{"compound": "GaAl₃N₂As₂", "space_group": "P3m1", "method": "r²SCAN", "lattice constant a [Å]": 3.557, "unit-cell parameter c [Å]": 11.86}
{"compound": "Sc₃Pt₃CuGe₂", "space_group": "P31m", "system": "Y_Sc center, 1 out of 9", "method": "r²SCAN", "lattice constant a [Å]": 6.613, "unit-cell parameter c [Å]": 3.997, "mean distance between the dopant and its 11 nearest neighbours [Å]": 2.981, "lattice volume change on a per-atom basis [%]": 1.351}
{"compound": "titanium monosulphide", "space_group": "P6̄m2", "system": "O_S center, 1 out of 18", "method": "r²SCAN", "lattice constant a [Å]": 3.246, "unit-cell parameter c [Å]": 3.191, "mean distance between the dopant and its 6 nearest neighbours [Å]": 2.357, "lattice volume change on a per-atom basis [%]": -1.812}
{"compound": "BaCu₃S₃", "space_group": "R3̄", "system": "I_S center, 1 out of 12", "method": "r²SCAN", "lattice constant a [Å]": 6.805, "unit-cell parameter c [Å]": 22.34, "mean distance between the dopant and its 4 nearest neighbours [Å]": 3.054, "lattice volume change on a per-atom basis [%]": 4.039}
{"compound": "PbAs2Te4", "space_group": "Cm", "method": "r2SCAN+rVV10", "lattice constant a [Å]": 7.254, "lattice constant b [Å]": 4.186, "unit-cell parameter c [Å]": 14.02, "density ρ [g/cm^3]": 6.872, "average nearest-neighbor distance [Å]": 2.907, "mean separation ⟨d⟩ between lead and its 3 closest neighbors [Å]": 2.996}
{"compound": "La₂Pt₆Zn", "space_group": "P3̄m1", "method": "r²SCAN", "lattice constant a [Å]": 5.674, "unit-cell parameter c [Å]": 6.144, "density ρ [g/cm^3]": 14.68, "average nearest-neighbor distance [Å]": 2.658, "mean separation ⟨d⟩ between platinum and its 9 closest neighbors [Å]": 2.842}
{"compound": "Mg₂HgZnTe₄", "space_group": "P4̄m2", "system": "Li_Hg center, 1 out of 4", "method": "r²SCAN", "lattice constant a [Å]": 4.510, "unit-cell parameter c [Å]": 12.80, "mean distance between the dopant and its 4 nearest neighbours [Å]": 2.721, "lattice volume change on a per-atom basis [%]": -1.128}
{"compound": "Cu₂CdGeSe₂Te₂", "space_group": "Fmm2", "system": "As_Te center, 1 out of 8", "method": "r²SCAN", "lattice constant a [Å]": 8.343, "lattice constant b [Å]": 8.463, "unit-cell parameter c [Å]": 11.52, "mean distance between the dopant and its 4 nearest neighbours [Å]": 2.420, "lattice volume change on a per-atom basis [%]": -1.531}
{"compound": "Zr3TiNb2N6", "space_group": "P1", "method": "r²SCAN", "lattice constant a [Å]": 3.160, "lattice constant b [Å]": 5.525, "unit-cell parameter c [Å]": 8.324}
{"compound": "Ba2AuCuAs2", "space_group": "P-6m2", "system": "Ni substituting for Cu, 1 in 4", "method": "r²SCAN", "lattice constant a [Å]": 4.440, "unit-cell parameter c [Å]": 9.256, "mean distance between the dopant and its 3 nearest neighbours [Å]": 2.521, "lattice volume change on a per-atom basis [%]": -0.591}
{"compound": "Fe₅Pt₄Pd", "space_group": "P4/mmm", "method": "GGA-PBEsol", "lattice constant a [Å]": 2.686, "unit-cell parameter c [Å]": 18.55, "density ρ [g/cm^3]": 14.47, "average nearest-neighbor distance [Å]": 2.654, "minimum interatomic distance [Å]": 2.650}
{"compound": "LaPd", "space_group": "Pnma", "method": "r²SCAN", "lattice constant a [Å]": 7.478, "lattice constant b [Å]": 4.723, "unit-cell parameter c [Å]": 5.786}
{"compound": "MgCd6HgTe8", "space_group": "P1", "method": "r²SCAN", "lattice constant a [Å]": 4.635, "lattice constant b [Å]": 8.019, "unit-cell parameter c [Å]": 16.03}
{"compound": "Mg5Au6Ga", "space_group": "C2/m", "method": "r²SCAN", "lattice constant a [Å]": 7.928, "lattice constant b [Å]": 13.91, "unit-cell parameter c [Å]": 4.627}
{"compound": "In2Ga5As6Sb", "space_group": "Imm2", "method": "r²SCAN", "lattice constant a [Å]": 4.134, "lattice constant b [Å]": 4.144, "unit-cell parameter c [Å]": 41.13}
{"compound": "In₅GaAl₂As₈", "space_group": "Pm", "method": "r²SCAN", "lattice constant a [Å]": 6.883, "lattice constant b [Å]": 4.188, "unit-cell parameter c [Å]": 14.56}
{"compound": "La₂Pt₂In", "space_group": "P4/mbm", "method": "r²SCAN", "lattice constant a [Å]": 7.959, "unit-cell parameter c [Å]": 3.912, "density ρ [g/cm^3]": 10.49, "average nearest-neighbor distance [Å]": 2.980, "mean separation ⟨d⟩ between indium and its 4 closest neighbors [Å]": 3.116}
{"compound": "SrPtH₄", "space_group": "Immm", "system": "Au_Pt center, 1 out of 6", "method": "r²SCAN", "lattice constant a [Å]": 4.257, "lattice constant b [Å]": 4.941, "unit-cell parameter c [Å]": 7.099, "mean distance between the dopant and its 4 nearest neighbours [Å]": 1.633, "lattice volume change on a per-atom basis [%]": 0.914}
{"compound": "Au₄AgCu₂Sn₅", "space_group": "P3m1", "system": "Ga_Au center (site 2 of 4), 1 out of 12", "method": "r²SCAN", "lattice constant a [Å]": 4.261, "unit-cell parameter c [Å]": 16.07, "mean distance between the dopant and its 8 nearest neighbours [Å]": 2.851, "lattice volume change on a per-atom basis [%]": 0.122}
{"compound": "MgSnBi₂", "space_group": "I4̄2d", "method": "r²SCAN", "lattice constant a [Å]": 6.735, "unit-cell parameter c [Å]": 13.30, "density ρ [g/cm^3]": 6.174, "average nearest-neighbor distance [Å]": 2.896, "minimum interatomic distance [Å]": 2.888}
{"compound": "Zr₂TiGeO₈", "space_group": "P1", "method": "HSE06", "lattice constant a [Å]": 5.429, "lattice constant b [Å]": 5.442, "unit-cell parameter c [Å]": 5.722}
{"compound": "Ti8CN4", "space_group": "P-4m2", "method": "r²SCAN", "lattice constant a [Å]": 4.199, "unit-cell parameter c [Å]": 8.617}
{"compound": "FePd₂Ni₆", "space_group": "C2/m", "method": "r²SCAN", "lattice constant a [Å]": 10.87, "lattice constant b [Å]": 3.575, "unit-cell parameter c [Å]": 5.737, "density ρ [g/cm^3]": 9.747, "average nearest-neighbor distance [Å]": 2.474, "cell angle beta (conventional cell) [degrees]": 108.4}
{"compound": "LaCuCdAs₂", "space_group": "P3m1", "system": "Mg_Cu center, 1 out of 6", "method": "r²SCAN", "lattice constant a [Å]": 4.295, "unit-cell parameter c [Å]": 7.380, "mean distance between the dopant and its 3 nearest neighbours [Å]": 2.685, "lattice volume change on a per-atom basis [%]": 1.368}
{"compound": "Sr₂MnTe₂F₂", "space_group": "P4̄m2", "system": "Bi_Mn center, 1 out of 4", "method": "r²SCAN", "lattice constant a [Å]": 4.289, "unit-cell parameter c [Å]": 9.707, "mean distance between the dopant and its 4 nearest neighbours [Å]": 3.020, "lattice volume change on a per-atom basis [%]": 3.723}
{"compound": "TiMo₆", "space_group": "C2/m", "method": "r²SCAN", "lattice constant a [Å]": 7.716, "lattice constant b [Å]": 4.454, "unit-cell parameter c [Å]": 6.879, "density ρ [g/cm^3]": 9.443, "average nearest-neighbor distance [Å]": 2.694, "mean separation ⟨d⟩ between titanium and its 8 closest neighbors [Å]": 2.745}
{"compound": "In6GaP7", "space_group": "Imm2", "method": "r²SCAN", "lattice constant a [Å]": 4.128, "lattice constant b [Å]": 28.94, "unit-cell parameter c [Å]": 5.841}
{"compound": "delafossite silver aluminium oxide", "space_group": "R3̄m", "system": "Cr_Ag center, 25% Cr doping", "method": "r²SCAN", "lattice constant a [Å]": 2.878, "unit-cell parameter c [Å]": 18.29, "mean distance between the dopant and its 2 nearest neighbours [Å]": 2.029, "lattice volume change on a per-atom basis [%]": -0.686}
{"compound": "HfSnS3Se", "space_group": "Imm2", "system": "Br substituting for S (site 1 of 3), 1 in 12", "method": "r²SCAN", "lattice constant a [Å]": 7.389, "lattice constant b [Å]": 7.485, "unit-cell parameter c [Å]": 10.88, "mean distance between the dopant and its 3 nearest neighbours [Å]": 2.901, "lattice volume change on a per-atom basis [%]": 2.294}
{"compound": "Sc₃NiAu₂", "space_group": "P3̄m1", "method": "r²SCAN", "lattice constant a [Å]": 4.679, "unit-cell parameter c [Å]": 11.56, "density ρ [g/cm^3]": 8.905, "average nearest-neighbor distance [Å]": 2.774, "minimum interatomic distance [Å]": 2.713}
{"compound": "Bi₂Sb₂S₃Se₃", "system": "Si_Sb center (6-fold site) in a sheet, 1 out of 12", "method": "GGA-PBEsol", "lattice constant a [Å]": 4.021, "lattice constant b [Å]": 9.781, "thickness between the outermost atoms [Å]": 5.924, "relative variation of the area per atom [%]": 0.584}
{"compound": "HfSn₃O₈", "space_group": "Cm", "system": "Sb_Sn center (site 1 of 3), 1 out of 9", "method": "r²SCAN", "lattice constant a [Å]": 15.25, "lattice constant b [Å]": 3.212, "unit-cell parameter c [Å]": 10.69, "mean distance between the dopant and its 6 nearest neighbours [Å]": 2.044, "lattice volume change on a per-atom basis [%]": 1.272}